cubic FeGa₄ (Im3̄m), (100) face
functional: r2SCAN
E_vac − EF: 3.57 eV

orthorhombic Ti₂CoAl₂Si (Cmcm), (010) face
functional: r2SCAN
E_vac − EF: 4.04 eV

Zr7N8 (R-3m), (0001) surface
functional: r2SCAN
E_vac − EF: 5.43 eV

cubic TiPd₂Zn (Fm3̄m), (111) face
functional: r2SCAN
E_vac − EF: 4.65 eV

orthorhombic Zr₂S (Pnnm), (100) face
functional: r2SCAN+rVV10
E_vac − EF: 4.04 eV

trigonal tin ditelluride (SnTe₂) (P3̄m1), (011̄2) face
functional: rev-vdW-DF2
E_vac − EF: 5.01 eV

B2 FeCo, (110) face
functional: r2SCAN+rVV10
E_vac − EF: 5.02 eV

tetragonal Ru₃Nb₄O₁₄ (P4₂/mnm), (102) face
functional: r2SCAN
E_vac − EF: 5.20 eV

orthorhombic CaY₃CuAu₃Si₄ (Cmcm), (101) face
functional: r2SCAN
E_vac − EF: 3.74 eV

orthorhombic Zr₄BN₂ (Cmcm), (130) face
functional: r2SCAN
E_vac − EF: 3.43 eV

Er2Pt9Ga3 (C2/c), (010) surface
functional: r2SCAN
E_vac − EF: 4.81 eV

orthorhombic CaIrIn₄ (Pmma), (012) face
functional: r2SCAN
E_vac − EF: 4.02 eV